With r2SCAN, we obtain for the (211) surface plane of Tm<sub>3</sub>Ni<sub>6</sub>Al<sub>2</sub> [Im-3m] (outermost layer 2 Tm, subsurface 3 Ni) a work function φ of 3.45 eV.